r2SCAN+rVV10 predicts that (Y_Hf, V_O) defect pair at the 180° domain wall parallel to (010) in the polar orthorhombic Pca2₁ phase of HfO2 (with the tetragonal pattern kept and the polar layers in register, charge +1, defect at (0, 0, 0) and (-0.25, -0.25, -0.25) of the non-polar parent's cell, 3-fold O site, one defect per 53 Å² of wall) (remark: the defect changes its form as the wall passes) has a shortest Y bond length in the preferred domain of 2.11 Å and a net Bader charge of Y in the lower-energy domain of 2.22 e.